DFT results

wurtzite aluminum nitride (P6_3mc, no. 186), S–Zr complex (S_N–Zr_Al), charge 0, spin 1, about C3v symmetry, nucleus: Zr with 4 N at 2.12 to 2.46 Å and 1 S at 2.43 Å, part of the defect and with the most spin by r2SCAN on HSE06 geometries → net spin on the atom (in its Voronoi cell) 1.030 electrons
4H-silicon carbide, Ti–N complex (Ti_Si–N_i), 4H polytype, charge +2, spin 1/2, on the quasi-cubic site of Si, about Cs symmetry, nucleus: Ti with 5 C at 1.96 to 2.79 Å, 1 N at 2.15 Å and 2 Si at 2.64 Å, part of the defect, 2.15 Å from the atom with the most spin by PBEsol on HSE06 geometries → net spin on the atom (in its Voronoi cell) 0.008 electrons